Simulation summary

Q: What does DFT-PBEsol give for Si2CGe (P3m1) (+2.4% uniaxial strain along [11-20])?
A: The atomic volume is 15 Å3/atom.

Task: estimate the RPBE result for Sr2GaSbO6 (#225) (-1% biaxial strain in the (110) plane).
Answer: atomic volume 13 Å3/atom

Task: estimate the DFT (LDA) result for L10 titanium monoaluminide.
Answer: atomic volume 15 Å3/atom

Task: estimate the DFT-PBE result for LuIn2GaO6 (R3) (remark: doubtful).
Answer: atomic volume 13 Å3/atom